Calculated properties

formula & symmetry & case & functional & remark & surface formation energy [J m-2] \\
\hline
Ca-Mg-La compound CaMgLa2 & P4/mmm & (110) surface plane, 11.3 Å film & HSE06 & doubtful: it includes the strain energy of another functional's geometry & 0.70 \\
Sr2OTe & Cmcm & (110) surface, 4.1 Å film & r2SCAN & - & 0.55 \\
BaCaAu2 & P4/mmm & (110) surface, 8.0 Å film & MACE-MPA-0 (machine-learned potential) & - & 0.40 \\
(001) Pb4SSe2Te surface & C2/m & 21.3 Å film & r2SCAN & - & 0.41 \\
magnesium copper tin selenide MgCu2SnSe4 & Pmn21 & (010) surface plane, 14.0 Å film & r2SCAN+rVV10 & - & 0.71 \\
barium nickel gold phosphide BaNiAuP & P4/nmm & (100) surface plane, 5.8 Å film & r2SCAN & - & 0.83 \\
Ta-Mo compound TaMo7 & R-3m & (10-10) surface plane, 3.9 Å film & HSE12s & doubtful: it includes the strain energy of another functional's geometry & 3.33 \\
Ti-W-Al compound Ti6WAl5 & Cmmm & (010) surface plane, 6.2 Å film & vdW-DF2 & doubtful: it includes the strain energy of another functional's geometry & 1.52 \\
copper oxide Cu2O & P43212 & (100) surface plane, 3.7 Å film & r2SCAN & doubtful: a label or description may not fit the structure that was computed & 0.69 \\
lanthanum vanadium oxide LaVO4 & P4/nbm & (100) surface plane, 11.5 Å film & HISS & doubtful: it includes the strain energy of another functional's geometry & 0.47 \\
Au-Cu-Ni-Sn compound AuCuNi3Sn2 & Cm & (010) surface plane, 7.8 Å film & HSE06 & doubtful: it includes the strain energy of another functional's geometry & 1.08 \\
Mo-Ni-Cu compound MoNiCu2 & P4mm & (110) surface plane, 9.1 Å film & LDA & doubtful: it includes the strain energy of another functional's geometry & 2.58 \\